DFT results

| Formula | Space group | Case | Method | Remark | Overall reaction energy per atom removed [eV] |
|---|---|---|---|---|---|
| HfF4 in the amorphous phase | - | reaction Hf* + 4 F* + 2 Hhfac(g) → Hf vacancy + HfF2(hfac)2(g) + 2 HF(g) at a top Hf atom (originally bonded to 6 F), periodic surface cell, 1.39 nm² in area | r2SCAN+rVV10 | this method missed its lab check on which materials etch; one site of one small amorphous model | 2.47 |
| AgCl (bulk) | Fm-3m | etch reaction AgCl(s) + CF3COOH(g) → Ag(CF3COO)(g) + HCl(g) | RPBE//r2SCAN+rVV10 | only r2SCAN+rVV10 has a lab check's verdict | 1.55 |
| α-AlF3(01-12) with one added AlF3 unit | - | reaction Al* + 3 F* + 2 HBr(g) → AlFBr2(g) + 2 HF(g) at the added Al atom (originally bonded to 5 F), 1.92 nm² cell | r2SCAN+rVV10 | this method missed its lab check on which materials etch | 3.95 |
| ZrF4 (bulk) | C2/c | etch reaction ZrF4(s) + Hdmae(g) → ZrF3(dmae)(g) + HF(g) (dmae = 2-dimethylaminoethoxide) | HSE06-D3(BJ)//r2SCAN+rVV10 | only r2SCAN+rVV10 has a lab check's verdict | 2.04 |
| a-Al2O3 surface, F surface density 7.2 nm⁻² | - | reaction Al* + 3 F* + 3 SiI4(g) → Al vacancy + AlI3(g) + 3 SiFI3(g) at a top Al atom (originally bonded to 2 O and 2 F), periodic surface cell, 1.11 nm² in area | RPBE//r2SCAN+rVV10 | r2SCAN+rVV10 missed its lab check on which materials etch; one patch of a glass that a learned potential made; the surface is metastable, as it has a lower form | 1.13 |
| (100) facet of HfF4 | - | reaction Hf* + 4 F* + 3 H2(g) → Hf vacancy + HfH3F(g) + 3 HF(g) at a top Hf atom (originally bonded to 6 F), periodic surface cell, 1.52 nm² in area | rev-vdW-DF2//r2SCAN+rVV10 | r2SCAN+rVV10 missed its lab check on which materials etch | 9.52 |
| fluorinated monoclinic HfO2(-111), with 18.3 F per nm² | - | reaction Hf* + 4 F* + HBr(g) → Hf vacancy + HfF3Br(g) + HF(g) at a top Hf atom (originally bonded to already come out onto the surface, 6.3 Å from its site, and has 6 F), in a rebuilt form of the surface, 1.31 nm² cell | RPBE//r2SCAN+rVV10 | r2SCAN+rVV10 missed its lab check on which materials etch; the surface has many rebuilt forms, and lower ones may exist; the surface is metastable, as it has a lower form | 1.26 |
| bulk SnO2 | P42/mnm | etch reaction SnO2(s) + 4 Hacac(g) → Sn(acac)4(g) + 2 H2O(g) | ωB97M-V//r2SCAN+rVV10 | only r2SCAN+rVV10 has a lab check's verdict | 1.04 |
| (0001) facet of LaF3 | - | reaction La* + 3 F* + CH3COOH(g) → La vacancy + LaF2(CH3COO)(g) + HF(g) at a top La atom (originally bonded to 9 F), periodic surface cell, 1.33 nm² in area | rev-vdW-DF2//r2SCAN+rVV10 | r2SCAN+rVV10 missed its lab check on which materials etch | 5.16 |
| bulk NiCl2 | R-3m | etch reaction NiCl2(s) + 2 CH3SH(g) → Ni(SCH3)2(g) + 2 HCl(g) | ωB97M-V//r2SCAN+rVV10 | only r2SCAN+rVV10 has a lab check's verdict; another spin state is close in energy | 3.61 |
| CaF2(111) | - | reaction Ca* + 2 F* + 2 Hhfac(g) → Ca vacancy + Ca(hfac)2(g) + 2 HF(g) at a top Ca atom (originally bonded to 7 F), 1.52 nm² cell | rev-vdW-DF2//r2SCAN+rVV10 | r2SCAN+rVV10 missed its lab check on which materials etch | 4.43 |
| fluorinated monoclinic ZrO2(-111), with 18.0 F per nm² | - | reaction Zr* + 4 F* + 4 Ga(NMe2)3(g) → Zr vacancy + Zr(NMe2)4(g) + 4 GaF(NMe2)2(g) at a top Zr atom (originally bonded to already come out onto the surface, 6.4 Å from its site, and has 6 F), in a rebuilt form of the surface, 1.33 nm² cell | r2SCAN+rVV10 | this method missed its lab check on which materials etch; the surface has many rebuilt forms, and lower ones may exist; the surface is metastable, as it has a lower form | 4.50 |